Q: What does r²SCAN give for Cu-site vanadium in stannite-type copper cadmium tin selenide (1 out of 8)?
A: The lattice constant a is 5.898 Å, the lattice constant c is 11.51 Å, the mean distance from the doped site to its 4 nearest neighbours is 2.499 Å and the change in volume per atom is 1.878 %.

Task: estimate the PBEsol result for a La_W center in W (wolfram) (1 out of 32).
Answer: density of states within about 0.4 eV of the Fermi level 0.484 states/eV per atom